Simulation summary

compound & symmetry & functional & remark & ΔH$_{f}$ [eV per atom] & experiment \\
\hline
MgNiGa & I4mm, no. 107 & DFT (PBEsol) & - & -0.29 & - \\
VH$_{4}$O$_{2}$BrCl & Cm, no. 8 & DFT (PBEsol) & not the ground state & -1.09 & - \\
CaSnSb$_{2}$O$_{8}$ & Cmmm, no. 65 & revTPSS & doubtful: it includes the strain energy of another functional's geometry & -1.78 & - \\
Li$_{2}$TlSbO$_{4}$ & I$\bar{4}$2m, no. 121 & DFT (PBEsol) & - & -1.46 & - \\
BaCu$_{2}$SnS$_{2}$Se$_{2}$ & C2, no. 5 & vdW-DF3-opt1 & doubtful: it includes the strain energy of another functional's geometry & -0.78 & - \\
Pb$_{2}$GeSi & I2$_{1}$2$_{1}$2$_{1}$, no. 24 & r2SCAN meta-GGA & - & 0.27 & - \\
ScGaAl & Pmma, no. 51 & DFT (PBEsol) & - & -0.55 & - \\
La$_{3}$YSc$_{2}$Se$_{3}$S$_{3}$ & Cm, no. 8 & r2SCAN+SOC & - & -2.19 & - \\
CaMg$_{2}$Se$_{2}$S & Imm2, no. 44 & DFT-LDA & doubtful: it includes the strain energy of another functional's geometry & -1.61 & - \\
W$_{4}$Nb$_{3}$ & R$\bar{3}$m, no. 166 & HSE06 hybrid DFT & - & -0.07 & - \\
In$_{2}$AsBi & I$\bar{4}$2d, no. 122 & r2SCAN meta-GGA & - & -0.22 & - \\
ZnBeSe$_{2}$ & I$\bar{4}$2d, no. 122 & r2SCAN+D3(BJ)-ATM & - & -0.88 & - \\
CsK$_{3}$Au$_{2}$BiSb & Pm, no. 6 & r2SCAN meta-GGA & - & -0.56 & - \\
Os$_{2}$N & P6$_{3}$/mmc, no. 194 & DFT (PBEsol) & - & 0.65 & - \\
MgCdSi$_{2}$As$_{4}$ & I$\bar{4}$, no. 82 & AM05+SOC & doubtful: it includes the strain energy of another functional's geometry & -0.19 & - \\
InB$_{5}$P$_{3}$Sb$_{3}$ & P3m1, no. 156 & MS1 & - & 0.07 & - \\
BaPtAuGe$_{2}$ & I$\bar{4}$m2, no. 119 & r2SCAN+SOC & - & -0.59 & - \\
Zr$_{6}$ScGa$_{2}$O$_{3}$ & C2/m, no. 12 & DFT-LDA & doubtful: it includes the strain energy of another functional's geometry & -1.58 & - \\
ScAlO3 & P21/m & vdW-DF-C09 & doubtful: it includes the strain energy of another functional's geometry & -3.48 & - \\
SnCd$_{5}$Se$_{5}$Te & P3m1, no. 156 & PET-OMat-S (machine-learned potential) & - & -0.43 & - \\
BaAgGaSn$_{2}$ & I$\bar{4}$m2, no. 119 & optB88-vdW & doubtful: it includes the strain energy of another functional's geometry & -0.35 & - \\
AlB2-type TiB2 & P6/mmm & DFT-LDA & - & -1.18 & formation enthalpy -70 kcal/mol (298 K) \\
RbBrF$_{2}$ & R$\bar{3}$m, no. 166 & HSE06 hybrid DFT & - & -1.81 & - \\
La3AlO & Pm-3m & MACE-MPA-0 (machine-learned potential) & - & -1.41 & - \\
CaLaAu$_{2}$As$_{2}$ & P$\bar{3}$m1, no. 164 & DFT (PBEsol) & - & -0.94 & - \\
AlPd$_{3}$ & Pm$\bar{3}$m, no. 221 & DFT (PBEsol) & - & -0.63 & - \\
CuV$_{2}$O$_{4}$ & Fd$\bar{3}$m, no. 227 & DFT (PBEsol) & not the ground state & -1.93 & - \\
TiO2 & Ibam & MACE-MPA-0 (machine-learned potential) & - & -3.17 & TiO2 (phase not stated): formation enthalpy -944.7 kJ/mol (298 K) \\
TiTa$_{2}$Sb & P4$_{2}$/mmc, no. 131 & optB88-vdW & doubtful: it includes the strain energy of another functional's geometry & -0.11 & - \\
Ti3Nb3W2Al4 & I4/mmm & MACE-MPA-0 (machine-learned potential) & - & -0.24 & - \\
TaTi$_{2}$Si$_{3}$C$_{6}$ & P3m1, no. 156 & DFT (PBEsol) & - & -0.07 & - \\
ZrSn2Te6 & C2/m & BEEF-vdW & doubtful: it relaxed to a cell whose proportions differ from the given one's by over 8% & -0.32 & - \\